Calculated properties

| Compound | System | Method | Remark | Integrated IR absorption intensity per cell, polarised along the surface normal [km/mol] |
|---|---|---|---|---|
| clean Si(001)-2×1 | band of the antisymmetric stretch of H bonded to two Si (one mode per cell) at the reacting site after the step Si2H6(g) → Si2H5* + H* (at the two atoms of one dimer (bare Si and bare Ge)), 2.4 nm² cell | DFT (PBEsol) | not checked against measurements; the product may have lower forms | 66 |
| low-cristobalite SiO2(101) (single-silanol coverage: 4.9 nm⁻²) | band of the O-H stretch of OH bonded to Hf (one mode per cell) at the reacting site after the step O-HfCl3* + H2O → O-HfCl2(OH)* + HCl (earlier: HfCl4 binds at O-H and loses Cl as HCl), 1.6 nm² per periodic cell | rev-vdW-DF2 | not checked against measurements; the product may have lower forms | 22 |